crystal; space group; system; functional; remark; result
Bi3SbSc2Te9; Cm; -; MACE-MPA-0+D3(BJ) (machine-learned potential); -; "shear modulus (Hill average) 18.87 GPa; Young's modulus (Hill average) 47.18 GPa; Poisson's ratio (Hill average) 0.250"
Cu2Sb2Se5; -; neutral point defect Se(Cu) in a sheet, 36-atom cell; HISS; doubtful; work function 6.1 eV
ordered Nb2W0.5Mo2.5; P4/mmm; -; r²SCAN+SOC; -; density of states within about 0.4 eV of the Fermi level 0.578 states/eV per atom
BiLa2O8Sb; C2; -; SevenNet-0+D3(BJ) (machine-learned potential); -; volume 14 Å³ per atom
ordered CdS0.25Te0.75; Pmm2; point defect Sb(Cd) (next to 4 Te), 1 in 16; rev-vdW-DF2; doubtful: the moment doesn't fit the electron count, so bands are partly filled on this k-mesh; "net spin moment of the cell 0.586 μB; largest spin moment on one atom 0.133 μB"
CN3Si2Ti8; Cm; -; vdW-DF3-opt2; -; theoretical band gap 0.0 eV
Mo5Nb6W; Immm; -; PET-MAD-S 1.6 (machine-learned potential); without LO-TO splitting; highest zone-center phonon 216 cm⁻¹
NaLuSe2; R-3m; (11-20) surface, 10.0 Å film; HSE12; -; theoretical band gap 2.9 eV
ordered AlP0.2Sb0.8; Imm2; -; PBEsol; -; formation energy -0.2 eV per atom
(1 1 0) zinc oxide surface; I4cm; 4.5 Å film; SevenNet-l3i5 (machine-learned potential); -; surface energy 0.9 J/m²
(1 0 0) silver antimony sulfide surface; Pnma; 12.3 Å film; HSEsol+SOC; -; ionization energy 6.1 eV
AlAs4GaSr3; Cm; -; r²SCAN; -; volume 27 Å³ per atom
(0 1 0) CsH2O2P surface; Pnma; 9.9 Å film; r²SCAN; -; theoretical band gap 5.3 eV
hexagonal GaInO3; -; point defect Cr(In), 1 in 6; r²SCAN; -; "net spin moment of the cell 3 μB; largest spin moment on one atom 2.648 μB"
ordered Hf0.5Zr0.5S1.25Te0.75; -; point defect As(S) (site 3 of 5) in a sheet, 1 in 15; HSE06; -; work function 5.7 eV
(1 0 0) GaInNSb surface; Pmn21; 11.5 Å film; LDA; doubtful: it includes the strain energy of another functional's geometry; surface energy 0.4 J/m²